1. diamond cubic Si [Fd-3m], Nb on Si's site, charge +1, atom: Si with 4 Si at 2.36 to 2.43 Å and 1 Nb at 3.12 Å, 3.1 Å from the defect: HSE06 ΔSCF on r2SCAN geometries (remark: such values missed their lab check; one k-point can split like atoms by about 0.3 eV; the frozen core may make Si's shifts 10 to 20% too large) Si 2p core-level binding energy shift from the defect-free crystal 0.47 eV
2. elementary step CHCHCHCHCH* + * → CHCHCHCCH* + H* on TaSi2(10-12) with Si termination: harmonic transition-state theory on r2SCAN+rVV10//rev-vdW-DF2 (remark: the same calculation in rev-vdW-DF2 missed its lab check on barriers; the surface itself rearranges) log10 of the forward rate constant in s⁻¹ at 200 °C 5.9, log10 of the forward rate constant in s⁻¹ at 300 °C 7.2, log10 of the forward rate constant in s⁻¹ at 400 °C 8.1, lg(k_rev/s⁻¹) at 300 °C, site-normalised, unit coverages 5.0